According to B3LYP-D4/C-PCM with no outer waters, aqueous-phase [Co(C₃H₄N₂)(H₂O)₅]3+ (octahedral, singlet, ligand bound by 1 ring N, protonated at ring N; ligand, in any protonation state: pyrazole) has a bond length from Co to the ligand's ring N of 1.907 Å, a shortest bond length from Co to water of 1.912 Å and a longest bond length from Co to water of 1.943 Å.
According to B3LYP-D4/C-PCM with no outer waters, Co(CHN₄)(H₂O)₅⁺ (aq) (octahedral, quartet, ligand bound by 1 ring N; ligand, in any protonation state: tetrazolate) has a bond length from Co to the ligand's ring N of 2.075 Å, a shortest bond length from Co to water of 2.118 Å and a longest bond length from Co to water of 2.150 Å.